Computed values

## CH₃CC(O)CHC(a) → CH₃C(a) + CCHCO(a) on the ruthenium (0001) surface
rev-vdW-DF2 results
d_TS(C–C) of the breaking bond: 1.92 Å
magnitude of the TS imaginary frequency with the slab atoms held fixed: 286 cm^-1
net charge on the adsorbate at the saddle point (Bader partitioning): -1.02 e
ZPE difference between transition state and initial state: -0.07 eV

## isomerization of the cyclic adsorbate cyclo[C(CC)CCCHCHCH]* to ring-opened CCHCHCHC(C)CC* on Mo(321)
rev-vdW-DF2 results
d_TS(C–C) of the breaking bond: 2.07 Å
magnitude of the TS imaginary frequency with the slab atoms held fixed: 355 cm^-1
net charge on the adsorbate at the saddle point (Bader partitioning): -3.12 e
ZPE difference between transition state and initial state: -0.11 eV

## the reaction CH3CO* → CH3* + CO* on Ir(111)
rev-vdW-DF2 results
d_TS(C–C) of the breaking bond: 1.91 Å
magnitude of the TS imaginary frequency with the slab atoms held fixed: 663 cm^-1
net charge on the adsorbate at the saddle point (Bader partitioning): -0.17 e
ZPE difference between transition state and initial state: -0.12 eV

## the reaction CF3C(O)O* → CF3* + CO2* on Rh(111)
rev-vdW-DF2 results
d_TS(C–C) of the breaking bond: 2.04 Å
magnitude of the TS imaginary frequency with the slab atoms held fixed: 329 cm^-1
net charge on the adsorbate at the saddle point (Bader partitioning): -0.87 e
ZPE difference between transition state and initial state: -0.12 eV

## C–C bond scission (C2* → 2 C*) on the Al–Ni-terminated (110) surface of NiAl
rev-vdW-DF2 results
remark: a much lower path may exist
d_TS(C–C) of the breaking bond: 2.00 Å
magnitude of the TS imaginary frequency with the slab atoms held fixed: 55 cm^-1
net charge on the adsorbate at the saddle point (Bader partitioning): -3.01 e
ZPE difference between transition state and initial state: -0.06 eV